First-principles data

orthorhombic BeHgS2 [Pmn2_1, #31]; PET-OMat-S (machine-learned potential); modulus of rigidity (Hill average): 31.36 GPa; VRH Young's modulus: 81.00 GPa; Γ-point frequency of the computational cell's topmost phonon branch: 543.5 cm^-1; Poisson's ratio ν_H in the Hill approximation: 0.291; aggregate compressional wave velocity V_P: 4.295 km/s; transverse acoustic velocity v_T in polycrystalline form: 2.330 km/s
tetragonal Sc5Bi4Se [I4/mmm, #139]; MACE-MPA-0 (machine-learned potential); modulus of rigidity (Hill average): 35.26 GPa; VRH Young's modulus: 88.50 GPa; C11: 101.6 GPa; C12: 53.07 GPa; C13: 25.83 GPa; C33: 129.0 GPa
monoclinic LiRuO3 [P2_1/m, #11]; MACE-MPA-0 (machine-learned potential) (remark: doubtful: it relaxed to a cell whose proportions differ from the given one's by over 8%); modulus of rigidity (Hill average): 20.66 GPa; VRH Young's modulus: 56.13 GPa; Poisson's ratio ν_H in the Hill approximation: 0.358; aggregate compressional wave velocity V_P: 4.772 km/s; transverse acoustic velocity v_T in polycrystalline form: 2.242 km/s; Θ_D (elastic): 322.8 K
orthorhombic ScTa5Nb3 [Imm2, #44]; PET-OMAD-S (machine-learned potential); modulus of rigidity (Hill average): 20.05 GPa; VRH Young's modulus: 57.36 GPa; Γ-point frequency of the computational cell's topmost phonon branch: 202.6 cm^-1; ΔH_mix relative to ScNb8 (I4/mmm) and ScTa8 (I4/mmm): -2.821 meV per atom; Poisson's ratio ν_H in the Hill approximation: 0.430; aggregate compressional wave velocity V_P: 3.605 km/s
hexagonal Mg2PdAl [P6_3/mmc, #194]; EAM (force field); modulus of rigidity (Hill average): 17.95 GPa; VRH Young's modulus: 49.07 GPa; C11: 100.9 GPa; C12: 72.58 GPa; C13: 39.39 GPa; C33: 71.99 GPa
hexagonal Ti2CoAl3 [P6_3/mmc, #194]; MACE-MPA-0 (machine-learned potential); modulus of rigidity (Hill average): 68.44 GPa; VRH Young's modulus: 175.5 GPa; C11: 227.2 GPa; C12: 81.74 GPa; C13: 95.41 GPa; C33: 211.2 GPa
tetragonal AgCd2AlO4 [I-42m, #121]; MACE-MPA-0 (machine-learned potential); modulus of rigidity (Hill average): 23.58 GPa; VRH Young's modulus: 65.32 GPa; C11: 122.7 GPa; C12: 91.88 GPa; C13: 84.14 GPa; C33: 100.3 GPa
Ra2Bi3SbO12 [C2]; PET-MAD-S 1.6 (machine-learned potential); modulus of rigidity (Hill average): 39.65 GPa; VRH Young's modulus: 100.7 GPa; Γ-point frequency of the computational cell's topmost phonon branch: 620.5 cm^-1; ΔH_mix relative to RaBi2O6 (P-31m) and RaSb2O6 (P-31m): -4.988 meV per atom; Poisson's ratio ν_H in the Hill approximation: 0.270; aggregate compressional wave velocity V_P: 4.129 km/s
rhombohedral ZrPd4Al3 [R-3m, #166]; PET-OMat-S (machine-learned potential); modulus of rigidity (Hill average): 40.36 GPa; VRH Young's modulus: 110.3 GPa; C11: 218.6 GPa; C12: 105.4 GPa; C13: 118.8 GPa; C33: 146.1 GPa
trigonal PbSb2O6 [P-31m, #162]; DFT (r2SCAN); modulus of rigidity (Hill average): 48.51 GPa; VRH Young's modulus: 126.5 GPa; C11: 242.1 GPa; C12: 118.6 GPa; C13: 62.18 GPa; C33: 108.0 GPa
Y3RhPd2In2Sn [Amm2]; PET-OMat-S (machine-learned potential); modulus of rigidity (Hill average): 35.69 GPa; VRH Young's modulus: 94.60 GPa; Poisson's ratio ν_H in the Hill approximation: 0.325; aggregate compressional wave velocity V_P: 4.184 km/s; transverse acoustic velocity v_T in polycrystalline form: 2.130 km/s; Θ_D (elastic): 254.3 K
rhombohedral Cd3Zn2SSe4 [R3m, #160]; Stillinger-Weber (force field); modulus of rigidity (Hill average): 31.88 GPa; VRH Young's modulus: 81.33 GPa; C11: 113.7 GPa; C12: 41.07 GPa; C13: 33.87 GPa; C33: 100.5 GPa
WMo4Al [P-1]; SevenNet-l3i5 (machine-learned potential); modulus of rigidity (Hill average): 58.26 GPa; VRH Young's modulus: 161.3 GPa; Poisson's ratio ν_H in the Hill approximation: 0.385; aggregate compressional wave velocity V_P: 5.462 km/s; transverse acoustic velocity v_T in polycrystalline form: 2.365 km/s; Θ_D (elastic): 317.0 K
cubic In6AlGaPtO8 [F-43m, #216]; DFT (PBEsol); modulus of rigidity (Hill average): 56.38 GPa; VRH Young's modulus: 149.1 GPa; Γ-point frequency of the computational cell's topmost phonon branch: 612.6 cm^-1; ΔH_mix relative to In6Ga2PtO8 (Fm-3m) and In6Al2PtO8 (Fm-3m): -0.060 meV per atom; Poisson's ratio ν_H in the Hill approximation: 0.322; aggregate compressional wave velocity V_P: 5.392 km/s
tetragonal VPdAu [I4mm, #107]; MACE-MPA-0 (machine-learned potential); modulus of rigidity (Hill average): 51.56 GPa; VRH Young's modulus: 137.6 GPa; C11: 211.7 GPa; C12: 90.19 GPa; C13: 114.7 GPa; C33: 179.5 GPa
monoclinic Hf4Zr2CN5 [C2/m, #12]; PET-OMat-S (machine-learned potential); modulus of rigidity (Hill average): 145.0 GPa; VRH Young's modulus: 363.1 GPa; Poisson's ratio ν_H in the Hill approximation: 0.252; aggregate compressional wave velocity V_P: 6.221 km/s; transverse acoustic velocity v_T in polycrystalline form: 3.582 km/s; Θ_D (elastic): 517.6 K